Simulation summary

gaseous VBr⁻, quartet, anion of: vanadium monobromide
functional: ωB97M-V//ωB97X-D3(BJ)
remark: a ground state's spin is unsure
sextet energy relative to the quartet (without ZPE): 0.30 eV

amorphous InGaZnO4, Zn atom (bonded to 3 O; to 4 O without the defect; 2.71 Å from the defect) at interstitial H (charge -1; as a hydroxyl; nearest metals Ga at 2.5 Å, Ga at 2.7 Å, In at 2.7 Å, Zn at 2.7 Å and Ga at 2.8 Å)
functional: r2SCAN meta-GGA
remark: such values missed their lab check; a learned potential made the glass; it may ionize in a larger cell; metals trap two of the electrons, and in HSE06 such forms are almost never as stable as charge +1; includes a lasting rearrangement of the glass
⁶⁷Zn quadrupolar coupling constant C_Q: 51.8 MHz
asymmetry parameter of the nuclear quadrupole interaction: 0.23

hcp Co [P63/mmc], Mo on Co's site next to a vacancy of Co, in the lowest form on its migration path
functional: DFT (PBEsol)
local moment of the impurity atom: -0.6 μ_B
change in total magnetic moment due to the defect: -7.1 μ_B

hcp Ru(0001) / Rh2Si-terminated MnP-type RhSi(101) junction, ordered bottom → top, 12:3 lateral supercell, strained ≤2.1%, close-packed directions in parallel
functional: r2SCAN meta-GGA
remark: this method missed its lab check; an idealized interface
work of adhesion between lower Ru and upper RhSi: 3.73 J/m2